Computed values

When the etch step *Al + *NH2 + HBr(g) → *Al-Br + NH3(g) (HBr turning NH2 into NH3; once the site has reacted with 2 HBr) on bare AlN(10-10) slab (cell area 0.93 nm²) is calculated with r2SCAN+rVV10, the change in the cell's outward dipole (after the step, with any gaseous product gone, from the surface before the step) is 0.09 e Å. When the reaction O-H* + WF6 → O-WF5* + HF (first ligand exchange) on hydroxylated monoclinic ZrO2(-111), with 2.3 terminal OH, 2.3 bridging OH and 2.3 H2O per nm² (1.33 nm² cell) is calculated with r2SCAN+rVV10, the change in the cell's outward dipole (after the step, with any gaseous product gone, from the surface before the step) is -0.45 e Å. When the etch step (*Ge)(*GeH)GeCl2 + HCl(g) → (*Ge)GeCl3 + *GeH2 (HCl breaking the Ge-Ge chain bond; once the site has reacted with 1 HCl) on Ge(110), with one H on each top Ge atom (1.36 nm² cell) is calculated with r2SCAN+rVV10 (remark: other bonds change too; the saddle covers only a later part of the step), the change in the cell's outward dipole (at the transition state, from the surface before the step) is -0.55 e Å, the Hirshfeld charge of the reacting Cl atom (at the transition state) is -0.01 e and the Hirshfeld charge of the reacting H atom (at the transition state) is 0.03 e. When the reaction Si-O-H* + SiH(NMe2)3 → Si-O-SiH(NMe2)2* + HNMe2 (next cycle's ligand exchange; following O-H* + SiCl4 → O-SiCl3* + HCl and then O-SiCl3* + H2O → O-SiCl2(OH)* + HCl and then O-SiCl2(OH)* + H2O → O-SiCl(OH)2* + HCl and then O-SiCl(OH)2* + H2O → O-Si(OH)3* + HCl; the grafted Si is bonded to one O of the surface) on α-cristobalite SiO2(101) with a single-silanol surface concentration of 4.9 × 10¹⁴ cm⁻² (cell area 1.63 nm²) is calculated with r2SCAN+rVV10, the change in the cell's outward dipole (after the step, with any gaseous product gone, from the surface before the step) is -0.07 e Å. When the etch step (*Si)3SiBr + H2O(g) → (*Si)2SiBr(OH) + *SiH (H2O breaking the Si-Si back bond) on Si(111), with one H on each top Si atom (1.15 nm² cell) is calculated with r2SCAN+rVV10, the change in the cell's outward dipole (after the step, with any gaseous product gone, from the surface before the step) is 0.09 e Å. We ran r2SCAN+rVV10 on the reaction AsH3(g) → AsH2* + H* (dissociative adsorption) at the two atoms of one dimer (bare As and bare As) on clean AlAs(001)-c(4×4)β (the dimer is the middle one of its block, 1.28 nm² cell) (remark: other bonds change too) and found that its change in the cell's outward dipole (with the products adsorbed, from the surface before the step) is 0.23 e Å. When the reaction B(C2H5)3(g) → B(C2H5)2* + C2H5* (dissociative adsorption; B(C2H5)2 goes to the N atom and C2H5 to the Ga atom) at two bonded surface atoms (bare Ga and bare N) on clean (11-20)-oriented GaN surface (cell area 1.14 nm²) is calculated with r2SCAN+rVV10, the change in the cell's outward dipole (at the transition state, from the surface before the step) is 0.31 e Å and the change in the cell's outward dipole (with the products adsorbed, from the surface before the step) is 0.34 e Å. When the etch step (*O)2Si(OH)2 + H2O(g) → (*O)Si(OH)3 + *OH (H2O breaking the Si-O back bond, with a neighbouring group of the surface as the proton's relay; once the site has reacted with 1 H2O) on Si2N2O (amorphous, surface groups per nm²: 1.7 NH2, 3.4 OH, 3.4 NH) (Si center with Si-O distances of 1.60, 1.63, 1.63 and 1.63 Å before reaction, 1.63 Å bond cleaved, 1.18 nm² simulation cell) is calculated with r2SCAN+rVV10 (remark: its edge-sharing tetrahedra may be unusually reactive; one patch of a glass that a learned potential made; one site of one small amorphous model; the surface is metastable, as it has a lower form), the change in the cell's outward dipole (with the products adsorbed, from the surface before the step) is 0.01 e Å. We ran r2SCAN+rVV10 on the etch step (*N)2SiF2 + PF5(g) → (*N)SiF3 + *N(PF4) (PF5 breaking the Si-N back bond; once the site has reacted with 1 HF; the site also has a dative bond to *NH2) on β-Si3N4(0001) with surface group densities of 6.0 nm⁻² for NH2 and 6.0 nm⁻² for NH (cell area 1.50 nm²) and found that its change in the cell's outward dipole (after the step, with any gaseous product gone, from the surface before the step) is -0.44 e Å. When a neutral Ga atom on Si's site in H-covered Si(001)-2×1, strained by −3.0% in its plane (2.22 nm² cell) is calculated with r2SCAN+rVV10, the change in the cell's outward dipole (with Ga in the sixth atomic layer, from the slab with Ga in the ninth atomic layer) is -0.07 e Å and the change in the cell's outward dipole (with Ga in the top atomic layer, without that site's H, from the slab with Ga in the ninth atomic layer) is 0.04 e Å. We ran r2SCAN+rVV10 on the reaction H* + H* → H2(g) (recombinative desorption) at neighbouring atoms of two dimers in one row (Si-H and Si-H) on H-covered Si0.25Ge0.75(001)-2×1, strained to the lattice of Si (−3.0%) (cell area 2.36 nm²) (remark: one random arrangement of the alloy) and found that its change in the cell's outward dipole (at the transition state, from the surface before the step) is -0.04 e Å and its change in the cell's outward dipole (after the step, with any gaseous product gone, from the surface before the step) is -0.04 e Å. When the reaction O-H* + Pt(MeCp)Me3 → O-Pt(MeCp)Me2* + CH4 (first ligand exchange) on hydroxylated α-Al2O3(0001), with 15.3 bridging OH per nm² (1.37 nm² cell) is calculated with r2SCAN+rVV10, the change in the cell's outward dipole (after the step, with any gaseous product gone, from the surface before the step) is -0.25 e Å. We ran r2SCAN+rVV10 on the etch step CH2F2(g) → CH2F (on 1 O and 1 Sn) + F (on 1 Sn) (CH2F2 breaking its C-F bond) on clean (110) face of SnO2 in the tetragonal rutile structure (cell area 1.29 nm²) (remark: sensitive to the slab's thickness) and found that its change in the cell's outward dipole (with the products adsorbed, from the surface before the step) is 0.21 e Å. When the etch step *InF4 + HCl(g) → *InF4-Cl + H (on 1 F) (HCl splitting its H-Cl bond) on fluorinated bixbyite In2O3(111), with 10.1 F per nm² (1.78 nm² cell) is calculated with r2SCAN+rVV10 (remark: the surface has many forms, and lower ones may exist), the change in the cell's outward dipole (at the transition state, from the surface before the step) is 0.11 e Å. We ran r2SCAN+rVV10 on the etch step (*AsH)(*Cl)GaCl2 → the surface without it + GaCl3(g) (GaCl3 leaving; once the site has reacted with 3 HCl) on bare In0.5Ga0.5As(110) slab (cell area 1.46 nm²) (remark: the alloy is an ordered stand-in) and found that its change in the cell's outward dipole (after the step, with any gaseous product gone, from the surface before the step) is 0.65 e Å.